With PBEsol, we obtain for the Pt vacancy at the 1/2⟨110⟩ 60° dislocation in Pt in Fm-3m (Burgers vector 1/2⟨110⟩, line along ⟨110⟩, glide plane (111), one defect per 8.3 Å of line) a distance r from the core center, most stable site of 4.3 Å and a ΔV/V (Voronoi) of its most favorable site in the clean core of -1.1 %. With PBEsol, we obtain for Ag interstitial at the 1/2⟨110⟩ edge dislocation in metallic silver (Ag) in Fm-3m (Burgers vector b = 1/2⟨110⟩, ξ = ⟨112⟩, glide on (111), linear defect density of 1 per 9.9 Å) a distance r from the core center, most stable site of 4.3 Å and a ΔV/V (Voronoi) of its most favorable site in the clean core of 3.4 %.